Computed values

According to RPBE, Ni substituting for Al at the Σ7 (321)[-111] symmetric tilt grain boundary in CsCl-type NiAl (interface area per antisite atom A = 0.92 nm²) (remark: not checked against measurements) has a minimum segregation energy over all sites, relative to a substitutional site in bulk NiAl (negative if bound) of -0.46 eV. According to DFT-r2SCAN, S substituting for Al at the metastable form of the coincidence interface of NiAl(110) with N-terminated wurtzite AlN(000-1) (Al replaced by a solute atom 1.3 Å from the interface, coverage one solute per 0.93 nm², 8 and 11 surface cells matched, relative rotation 12.4°, AlN strained 3.7% and -2.7%) (remark: not checked against measurements; an idealized interface, with no sites tried inside the AlN; the clean interface may be only metastable; the solute relaxes over 1 Å off that site) has a segregation energy from substitutional solution in the NiAl bulk (negative when the solute is bound) of -1.40 eV. At the RPBE level, Si substituting for Ni at the coincidence interface of NiAl(110) with Si-terminated 3C-SiC(111) (Γ = 1/1.16 atoms/nm², 10:14 interface supercell, twisted by 10.9°, SiC lattice strained 1.4% and -0.6%) (remark: not checked against measurements; an idealized interface, with no sites tried inside the SiC) shows a minimum segregation energy over all sites, relative to a substitutional site in bulk NiAl (negative if bound) of -0.90 eV. According to DFT-r2SCAN, substitutional Cl on the Ni site at the NiAl(110)/Ru(0001) coincidence interface (Ni site, d = 1.3 Å from interface, 0.93 nm²/solute atom, surface cells 8:15, twist θ = 30°, ε(Ru) = -0.2% and -2.2%) (remark: not checked against measurements; an idealized interface, with no sites tried inside the Ru) has a segregation energy from substitutional solution in the NiAl bulk (negative when the solute is bound) of -1.84 eV. At the DFT-r2SCAN level, Cl replacing Ni at the coincidence heterointerface of NiAl(110) and the Ta-terminated (0001) face of WC-prototype TaN (solute on the most open Ni site, one per 1.51 nm², 13:20 cell match, 16.1° rotation, TaN strain 1.5% and -0.6%) (remark: not checked against measurements; an idealized interface, with no sites tried inside the TaN) shows a segregation energy from substitutional solution in the NiAl bulk (negative when the solute is bound) of -1.42 eV. At the DFT-r2SCAN level, Al substitution for Ni at the coincidence-lattice interface between NiAl(110) and O-terminated α-quartz SiO2(0001) (substituting on the most open Ni site, one antisite atom per 1.74 nm², matched at 15:8 surface cells, rotated by 30°, SiO2 strained by 2.9% and 0.8%) (remark: not checked against measurements; an idealized interface, with no sites tried inside the SiO2; the partner has distorted) shows a segregation energy from substitutional solution in the NiAl bulk (negative when the solute is bound) of -1.36 eV. At the DFT-PBEsol level, P substituting for Al at the coincidence interface of NiAl(110) with bcc Ta(110) (1 solute per 0.70 nm², 2:3 surface unit cell match, twist angle 0°, Ta strain 0.1% and 0.1%) (remark: not checked against measurements; an idealized interface, with no sites tried inside the Ta) shows a minimum segregation energy over all sites, relative to a substitutional site in bulk NiAl (negative if bound) of -0.69 eV.